Calculated properties

r²SCAN+U run on K11LiMn4O16 in I-42m finished: ΔE_f = -1.83 eV atom⁻¹
r2SCAN meta-GGA run on TaLiS₃ in Cmcm, #63 finished: ΔE_f = -1.17 eV atom⁻¹
r2SCAN meta-GGA run on Al₂GaMg₃Yb₃ in P6̄2m, #189 finished: ΔE_f = -0.31 eV atom⁻¹
r2SCAN meta-GGA run on FeCsO₂ in Fd3̄m, #227 finished: ΔE_f = -1.77 eV atom⁻¹
r2SCAN meta-GGA run on V₈Ta₄H₅ in P6̄m2, #187 finished: ΔE_f = -0.15 eV atom⁻¹
r2SCAN meta-GGA run on RhPt₂Si in P4/mmm, #123, spin polarization neglected finished: ΔE_f = -0.40 eV atom⁻¹
r2SCAN meta-GGA run on RuAuCa₃O₆ in R3̄c, #167 finished: ΔE_f = -2.06 eV atom⁻¹
r²SCAN+rVV10 run on Cs2KAgF6 in Fm-3m finished: ΔE_f = -2.42 eV atom⁻¹